Computed values

Y2C3Sb in C2/m, monoclinic / r2SCAN+rVV10 / ρ_calc 5.15 g cm⁻³ / decomposition energy ΔEd (compound minus competing phases) 97 meV atom⁻¹ / E_coh per atom 6.35 eV/atom / DOS at the Fermi level 0.24 per eV per atom
Co11Fe2La in P4/mbm, tetragonal / DFT-r2SCAN / ρ_calc 8.31 g cm⁻³ / decomposition energy ΔEd (compound minus competing phases) 48 meV atom⁻¹ / E_coh per atom 4.69 eV/atom / DOS at the Fermi level 0.93 per eV per atom
GaNb6C4 in Cmcm, orthorhombic / DFT-r2SCAN / ρ_calc 7.85 g cm⁻³ / decomposition energy ΔEd (compound minus competing phases) 17 meV atom⁻¹ / E_coh per atom 7.18 eV/atom / DOS at the Fermi level 0.35 per eV per atom
GaNiTe2 in P-6m2, hexagonal / r2SCAN+rVV10 / ρ_calc 6.49 g cm⁻³ / decomposition energy ΔEd (compound minus competing phases) 43 meV atom⁻¹ / E_coh per atom 3.53 eV/atom / DOS at the Fermi level 0.33 per eV per atom
Rb3SbTe4 in Pnma / r2SCAN+rVV10 / ρ_calc 4.27 g cm⁻³ / decomposition energy ΔEd (compound minus competing phases) 26 meV atom⁻¹ / E_coh per atom 2.72 eV/atom
SnZnCaN2 in P2_1/m, monoclinic / DFT-r2SCAN / ρ_calc 5.66 g cm⁻³ / E_coh per atom 3.81 eV/atom
Y2Sr2Se5 in Pnma, orthorhombic / r2SCAN+rVV10 / ρ_calc 4.87 g cm⁻³ / decomposition energy ΔEd (compound minus competing phases) 25 meV atom⁻¹ / E_coh per atom 5.18 eV/atom
Ca2Ag2SiO5 in P-1 / DFT-r2SCAN / ρ_calc 4.31 g cm⁻³ / decomposition energy ΔEd (compound minus competing phases) 164 meV atom⁻¹ / E_coh per atom 5.09 eV/atom
AlCdSrF7 in P2_12_12, orthorhombic / DFT-r2SCAN / ρ_calc 4.78 g cm⁻³ / decomposition energy ΔEd (compound minus competing phases) 18 meV atom⁻¹ / E_coh per atom 4.83 eV/atom
Ag2ScCl7 in P-1 / r2SCAN+rVV10 / ρ_calc 3.41 g cm⁻³ / decomposition energy ΔEd (compound minus competing phases) 57 meV atom⁻¹ / E_coh per atom 3.27 eV/atom
InTi4N5 in I4/m / DFT-r2SCAN / ρ_calc 6.15 g cm⁻³ / decomposition energy ΔEd (compound minus competing phases) 245 meV atom⁻¹ / E_coh per atom 5.86 eV/atom / DOS at the Fermi level 0.42 per eV per atom
Pt2IrO6 in P-31m / r2SCAN+rVV10 / ρ_calc 10.96 g cm⁻³ / decomposition energy ΔEd (compound minus competing phases) 160 meV atom⁻¹ / E_coh per atom 4.72 eV/atom